| Compound | Symmetry | Functional | Remark | Formation enthalpy [eV/atom] |
|---|---|---|---|---|
| Au2SrBa4S8 | I4/mmm | MACE-MPA-0 (machine-learned potential) | - | -1.36 |
| RbKAgTiOF5 | Imm2 | optB86b-vdW | doubtful: it includes the strain energy of another functional's geometry | -2.81 |
| ScZnGa2 | R-3m | r²SCAN | - | -0.37 |
| In2HgTe3Se | Cm | AM05 | - | -0.32 |